At the HSE06+D3(BJ) level, a neutral native Te interstitial (Te_i) in Zr3TaSe7Te in Cm, no. 8 (36-site supercell) shows an electronic density of states near the Fermi level (within about 0.4 eV) of 0.203 states/eV per atom.
At the PBEsol level, SrCuCrAs2 in I-4m2 shows a formation energy of -0.49 eV per atom.
At the SCAN+rVV10 level, HfV2MoO6 in R3, no. 146 shows a maximum atom-resolved spin moment of 2.089 Bohr magnetons.
According to PBEsol+DMFT, MgPt4Ni3Pd in Fmm2, no. 42 has a maximum dynamically screened moment of a d shell in the paramagnetic state of 0.346 Bohr magnetons, a max. instantaneous d moment of 1.041 Bohr magnetons and a QP mass enhancement of 1.648.
At the v2-sregTM level, a neutral native Ge interstitial (Ge_i) in SrCaCuGe2Si in Fmmm, no. 69 (24-site supercell) shows an electronic density of states near the Fermi level (within about 0.4 eV) of 0.277 states/eV per atom.
According to HSE06, a (11-20) slab of Ta3C2 in R-3m, no. 166 (9.4 Å thin film) has a calculated band gap of 0.00 eV.
According to HSE06, the (010) surface of FeSeS in P21/c (11.0 Å film) has a surface energy γ of 1.11 J/m².
At the HSE06 level, a (010) slab of Sc6NiZn5 in Cmmm, no. 65 (6.9 Å thin film) shows an electronic density of states near the Fermi level (within about 0.2 eV) of 0.801 states/eV per atom.